First-principles data

[MS2] cubic double perovskite Cs2KInCl6: theoretical band gap = 4.26 eV
[r2SCAN] In7PAs6 [R3m]: theoretical band gap = 0.18 eV
[HSE03] Ti3S3Se2Te [P3m1], on the lattice of Mo3S3Se2Te: theoretical band gap = 0.00 eV
[HISS+SOC] VS2 [P63mc] (remark: not the ground state; doubtful): theoretical band gap = 0.00 eV
[HSE06] Mg3V2O8 (magnesium orthovanadate) [Cmce], +3.6% strain along [001], no Poisson relaxation: theoretical band gap = 4.91 eV; vs measured: unstrained Mg3V2O8 (Cmce): optical gap 3.85 eV (fundamental absorption boundary, optical absorption)
[HSE06] SnPb4SeTe4 [C2/m]: theoretical band gap = 0.78 eV
[PBEsol+SOC] Co4Si [I4/m]: theoretical band gap = 0.00 eV
[HSE06] SiO2 (silicon dioxide) [Pna2_1]: theoretical band gap = 7.49 eV; vs measured: SiO2 (phase not stated): band gap 9.0 eV (300 K)
[HSE06] In2Ga2AlP5 [I-4m2]: theoretical band gap = 2.21 eV
[HSE06] Sr3Se2Te [P-3m1]: theoretical band gap = 2.57 eV
[LDA] BaAuZn2 [R-3m]: theoretical band gap = 0.00 eV
[optB86b-vdW] chalcopyrite BeSiN2 [I-42d], +0.75% biaxial strain in the (100) plane: theoretical band gap = 3.65 eV